DFT results

NbTiO4 (Cmmm) (+1.12% shear strain between [001] and [010]) was studied in MACE-MPA-0 (machine-learned potential), where its E_strain equals 0.371 meV/atom and its stress in shear equals 0.922 GPa.

TaWN2 (Pmm2) (+1% biaxial strain in the (010) plane, other dimensions held) was studied in MACE-MPA-0 (machine-learned potential), where its E_strain equals 5.954 meV/atom and its direction-averaged in-plane stress σ_ip (positive for tension) equals 8.864 GPa.

Within MACE-MPA-0+D3(BJ) (machine-learned potential), ordered Sn0.2Si0.8C (P3m1) (+0.5% biaxial strain in the (11-20) plane) is found to have an E_strain of 0.792 meV/atom and a direction-averaged in-plane stress σ_ip (positive for tension) of 2.203 GPa.

ordered In0.75Al0.25N (C2/m) (+1% uniaxial strain along [010]) was studied in GFN1-xTB (tight binding), where its E_strain equals 0.667 meV/atom and its σ_uniaxial (tensile > 0) equals 1.591 GPa.

Within GFN1-xTB (tight binding), In2PAs (Pmn21) (+0.5% uniaxial strain along [100]) is found to have an E_strain of 0.118 meV/atom and a σ_uniaxial (tensile > 0) of 0.272 GPa.

Within GFN1-xTB (tight binding), ordered Ge0.5Si2.5N4 (Pm) (+0.8% uniaxial strain along [100]) is found to have an E_strain of 0.460 meV/atom and a σ_uniaxial (tensile > 0) of 1.608 GPa.

Ta2HfGe6 (C222) (-3% biaxial strain in the (100) plane, other dimensions held) was studied in PET-MAD-S 1.6 (machine-learned potential), where its E_strain equals 38.02 meV/atom and its direction-averaged in-plane stress σ_ip (positive for tension) equals -13.41 GPa.

Within GGA-PBE, SnPbSTe (Pmmn) (-1.2% uniaxial strain along [001]) is found to have an E_strain of 0.655 meV/atom and a σ_uniaxial (tensile > 0) of -0.498 GPa.

Within MACE-MPA-0 (machine-learned potential), cesium dihydrogen arsenate (P21/m) (+1% uniaxial strain along [100]) is found to have an E_strain of 0.306 meV/atom and a σ_uniaxial (tensile > 0) of 0.583 GPa.

Within Stillinger-Weber (force field), 10H-zinc sulfide (+1.5% biaxial strain in the (0001) plane) is found to have an E_strain of 2.593 meV/atom and a direction-averaged in-plane stress σ_ip (positive for tension) of 1.394 GPa.

Within GGA-PBE, Ga2SiO5 (Pnnm) (+1% biaxial strain in the (010) plane, other dimensions held) is found to have an E_strain of 1.974 meV/atom and a direction-averaged in-plane stress σ_ip (positive for tension) of 2.883 GPa.

Within GGA-PBEsol, In4O4SeS (P-6m2) (-1% biaxial strain in the (0001) plane) is found to have an E_strain of 2.103 meV/atom and a direction-averaged in-plane stress σ_ip (positive for tension) of -2.019 GPa.

Within rev-vdW-DF2, gamma-gallium selenide (R3m) (+2.4% biaxial strain in the (0001) plane, other dimensions held) is found to have an E_strain of 8.970 meV/atom and a direction-averaged in-plane stress σ_ip (positive for tension) of 2.425 GPa.

Within SevenNet-l3i5 (machine-learned potential), ordered Sn0.25Ge0.25Si0.5O2 (Imm2) (+1% biaxial strain in the (001) plane) is found to have an E_strain of 1.787 meV/atom and a direction-averaged in-plane stress σ_ip (positive for tension) of 2.950 GPa.

Within PBE+D3(BJ), Bi3SbTe6 (R3m) (-1% biaxial strain in the (0001) plane) is found to have an E_strain of 1.374 meV/atom and a direction-averaged in-plane stress σ_ip (positive for tension) of -0.667 GPa.

WTiO5 (Pmn21) (+1% biaxial strain in the (001) plane, other dimensions held) was studied in PET-OMAD-S (machine-learned potential), where its E_strain equals 2.722 meV/atom and its direction-averaged in-plane stress σ_ip (positive for tension) equals 3.215 GPa.